Simulation summary

PBEsol run on Mg2Co (P6222) finished: magnetic moment = 0.3 μ_B/atom
PBE+D3 run on monoclinic BiSbTe₃ (No. 10), lead replacing bismuth, 25% Pb-doped finished: calculated HOMO-LUMO gap = 0.000 eV
PBE+D3(BJ) run on HfSn2SSe5 (Cm), sheet, 1 layer finished: average nearest-neighbor distance = 2.642 Å, thickness d from the bottommost to the topmost atom = 3.398 Å, cell parameter a = 3.783 Å, unit-cell edge length b = 19.64 Å
PET-OMAD-S (machine-learned potential) run on monoclinic Pd₄SnPbGe₂ (No. 9) finished: Voigt–Reuss–Hill shear modulus = 37.46 GPa, VRH Young's modulus = 101.5 GPa, frequency of the highest optical mode at Γ in the computed cell = 232.6 cm⁻¹, energy relative to the composition-weighted average of Pd₂SnGe and Pd₂PbGe in their Pmn21 forms = 0.705 meV atom⁻¹, Poisson's ratio (Voigt–Reuss–Hill average) = 0.354, longitudinal wave velocity of the polycrystalline aggregate = 3.979 km s⁻¹